crystal & symmetry & case & theory & result \\
\hline
AuPt$_2$LaSi & P4/nmm, tetragonal & Au-197 Mossbauer data & r²SCAN & electric quadrupole splitting at the gold nucleus 0.58 mm/s; V$_{zz}$ at the Au nucleus 5.45 ×10²¹ V/m²; EFG asymmetry parameter η at the Au site 0.00 \\
IrNiAsO$_6$ & P-31c, trigonal & Ir-193 Mossbauer data & r²SCAN & electric quadrupole splitting at the iridium nucleus 0.50 mm/s; V$_{zz}$ at the Ir nucleus 3.25 ×10²¹ V/m²; EFG asymmetry parameter η at the Ir site 0.00 \\
Ga$_8$IrLa$_2$ & P4/mmm, tetragonal & Ir-193 Mossbauer data & r²SCAN & electric quadrupole splitting at the iridium nucleus -0.45 mm/s; V$_{zz}$ at the Ir nucleus -2.94 ×10²¹ V/m²; EFG asymmetry parameter η at the Ir site 0.00 \\
AuTm$_3$O$_6$ & P-1, triclinic & Au-197 Mossbauer data & r²SCAN & electric quadrupole splitting at the gold nucleus 1.33 mm/s; V$_{zz}$ at the Au nucleus 11.9 ×10²¹ V/m²; EFG asymmetry parameter η at the Au site 0.60 \\
Zr$_2$AuO$_2$ & I4/mmm, tetragonal & Au-197 Mossbauer data & r²SCAN & electric quadrupole splitting at the gold nucleus 4.59 mm/s; V$_{zz}$ at the Au nucleus 43.3 ×10²¹ V/m²; EFG asymmetry parameter η at the Au site 0.00 \\
Au$_2$AgMg$_2$ & P4/mbm, tetragonal & Au-197 Mossbauer data & r²SCAN & electric quadrupole splitting at the gold nucleus 1.26 mm/s; V$_{zz}$ at the Au nucleus 10.7 ×10²¹ V/m²; EFG asymmetry parameter η at the Au site 0.84 \\
Au$_6$K$_4$S$_5$ & P-62c, hexagonal & Au-197 Mossbauer data & r2SCAN+rVV10 & electric quadrupole splitting at the gold nucleus -5.35 mm/s; V$_{zz}$ at the Au nucleus -50.0 ×10²¹ V/m²; EFG asymmetry parameter η at the Au site 0.23 \\
IrPt$_2$Se$_6$ & C2/m, monoclinic & Ir-193 Mossbauer data & r2SCAN+rVV10 & electric quadrupole splitting at the iridium nucleus 2.14 mm/s; V$_{zz}$ at the Ir nucleus 13.6 ×10²¹ V/m²; EFG asymmetry parameter η at the Ir site 0.39 \\
GaAgAu$_2$ & P4/mmm, tetragonal & Au-197 Mossbauer data & r²SCAN & electric quadrupole splitting at the gold nucleus -1.02 mm/s; V$_{zz}$ at the Au nucleus -9.59 ×10²¹ V/m²; EFG asymmetry parameter η at the Au site 0.16 \\
Zn$_5$Ir & Cmmm, orthorhombic & Ir-193 Mossbauer data & r²SCAN & electric quadrupole splitting at the iridium nucleus -0.75 mm/s; V$_{zz}$ at the Ir nucleus -4.46 ×10²¹ V/m²; EFG asymmetry parameter η at the Ir site 0.76 \\
Au$_2$Pd$_3$Mn$_3$ & Pmmm, orthorhombic & Au-197 Mossbauer data & r²SCAN & electric quadrupole splitting at the gold nucleus 0.97 mm/s; V$_{zz}$ at the Au nucleus 8.52 ×10²¹ V/m²; EFG asymmetry parameter η at the Au site 0.69 \\
IrMn$_3$Zr$_2$ & R-3m, rhombohedral & Ir-193 Mossbauer data & r²SCAN & electric quadrupole splitting at the iridium nucleus -1.17 mm/s; V$_{zz}$ at the Ir nucleus -7.17 ×10²¹ V/m²; EFG asymmetry parameter η at the Ir site 0.58 \\
AuYO$_2$ & R-3m, rhombohedral & Au-197 Mossbauer data & r²SCAN & electric quadrupole splitting at the gold nucleus -3.92 mm/s; V$_{zz}$ at the Au nucleus -36.9 ×10²¹ V/m²; EFG asymmetry parameter η at the Au site 0.00 \\
AuPt$_2$Sc & I4/mmm, tetragonal & Au-197 Mossbauer data & r²SCAN & electric quadrupole splitting at the gold nucleus -2.60 mm/s; V$_{zz}$ at the Au nucleus -24.5 ×10²¹ V/m²; EFG asymmetry parameter η at the Au site 0.00 \\
IrRh$_4$Sc$_5$ & P4/mmm, tetragonal & Ir-193 Mossbauer data & r²SCAN & electric quadrupole splitting at the iridium nucleus -0.23 mm/s; V$_{zz}$ at the Ir nucleus -1.52 ×10²¹ V/m²; EFG asymmetry parameter η at the Ir site 0.00 \\
Sc3Ir & Cmcm & 193Ir Mössbauer spectrum & r²SCAN & electric quadrupole splitting at the iridium nucleus 3.21 mm/s; V$_{zz}$ at the Ir nucleus 20.8 ×10²¹ V/m²; EFG asymmetry parameter η at the Ir site 0.06 \\